Q: What does r2SCAN meta-GGA give for the (100) surface of ScV2Al20 (space group Fd-3m) (ending in 4 Al over Al)?
A: The vacuum work function is 4.32 eV.

Task: estimate the r2SCAN+rVV10 result for the (210) cubic BaPtAs surface (top layer Pt, then Pt and BaAs).
Answer: vacuum work function 3.05 eV

Task: estimate the r2SCAN meta-GGA result for the (112̄0) Fe₆Ge₂B surface (space group P6̄2m) (top layer Fe, then 2 Fe).
Answer: vacuum work function 3.97 eV

Q: What does r2SCAN meta-GGA give for the (011) Co₆Ge₂B surface (space group Amm2) (top layer Co, then Ge)?
A: The vacuum work function is 4.78 eV.

Task: estimate the r2SCAN meta-GGA result for the (100) TmNiC₂ surface (space group Amm2) (top layer NiC₂, then Tm).
Answer: vacuum work function 5.34 eV

Q: What does r2SCAN meta-GGA give for the (001) La₄V₅Si₄O₂₂ surface (space group C2/m) (top layer half a plane of O, then 2 O and 2 La)?
A: The vacuum work function is 5.78 eV.

Task: estimate the r2SCAN+rVV10 result for the (102̄) BaCaSb₄ surface (space group Pm) (top layer half a plane of Sb, then Sb and Ba).
Answer: vacuum work function 3.58 eV

Q: What does r2SCAN meta-GGA give for the (01-12) surface of Ba3Rh2RuO9 (space group R3m) (ending in half a plane of O over BaO)?
A: The vacuum work function is 3.71 eV.

Task: estimate the r2SCAN meta-GGA result for the (011) LaNb₂N₃ surface (space group Immm) (top layer half a plane of La, then N).
Answer: vacuum work function 1.83 eV

Q: What does r2SCAN meta-GGA give for the (100) Lu₂Cr₂C₃ surface (space group C2/m) (top layer Lu, then Cr)?
A: The vacuum work function is 3.69 eV.

Task: estimate the r2SCAN meta-GGA result for the (001) surface of Cu7Ag (space group P4/mmm) (ending in Ag over Cu).
Answer: vacuum work function 4.42 eV

Q: What does r2SCAN meta-GGA give for the (111) Co₂₁Ga₂B₆ surface (space group Fm3̄m) (top layer Co, then 7 Co)?
A: The vacuum work function is 4.94 eV.

Q: What does r2SCAN meta-GGA give for the (0001) MnFe₆Ga surface (space group P6̄m2) (top layer Fe₃Ga, then MnFe₃)?
A: The vacuum work function is 4.81 eV.

Task: estimate the r2SCAN+rVV10 result for the (111) Sr₃InO surface (space group Pm3̄m) (top layer O, then Sr₃In).
Answer: vacuum work function 3.16 eV

Q: What does r2SCAN meta-GGA give for the (201̄) Mn₃As₂ surface (space group C2/m) (top layer half a plane of Mn, then MnAs)?
A: The vacuum work function is 3.92 eV.

Q: What does r2SCAN+rVV10 give for the (100) Co₂PdNb₄Se₁₂ surface (space group C2/m) (top layer Se (out of NbSe), then half a plane of Se, Nb, Co, half a plane of Se, NbSe (out of NbSe₂) and Se)?
A: The vacuum work function is 5.40 eV.